According to HSE06, a F dopant on an O site next to a P dopant on a Si site in HfSiO₄ in I4₁/amd, no. 141 (charge -1, spin 1/2, about C1 symmetry, nucleus: Si with 4 O at 1.66 to 1.74 Å and 1 P at 2.45 Å, 2.45 Å from the atom with the most spin) (remark: this charge is never the stable one; the isotropic part lacks core polarization) has an eigenvalue of A(²⁹Si) closest to zero of -30.6 MHz, a middle principal silicon-29 HFC value by magnitude of -30.7 MHz and a silicon-29 hyperfine interaction along the principal axis of strongest coupling of -43.3 MHz.
According to HSE06, a Mn dopant on a Ga site next to a P dopant on a N site in wurtzite GaN (charge +1, spin 3/2, about Cs symmetry, nucleus: Ga with 4 N at 1.93 to 1.95 Å, 3.29 Å from the atom with the most spin, mean of 2 alike) (remark: the isotropic part lacks core polarization) has an isotropic hf interaction constant a of ⁶⁹Ga of 21.3 MHz and a Ga-69 dipolar hyperfine constant A_dip (A∥ = A_iso + 2A_dip) of 1.60 MHz.